First-principles data

amorphous SiO₂ surface bearing 1.4 free OH groups per square nanometer, etch step (*O)SiF3 + HF(g) + NH3(g) → *OH + NH3(g) + SiF4(g) (HF breaking the last Si-O back bond, with NH3 as the proton's relay; once the site has reacted with 2 HF), Si center with bond distances of 1.56, 1.57 and 1.58 Å to F and 1.59 Å to O before reaction, 1.59 Å bond cleaved, 1.45 nm² simulation cell
functional: RPBE//r²SCAN+rVV10
remark: r2SCAN+rVV10 missed its lab check on barriers; a barrierless path may exist; a higher saddle may lie on the way; one patch of a glass that a learned potential made; one site of one small amorphous model; the saddle covers only a later part of the step; the saddle covers only part of the step; the surface is metastable, as it has a lower form
ΔE‡_rev (adsorbed products → TS): 0.27 eV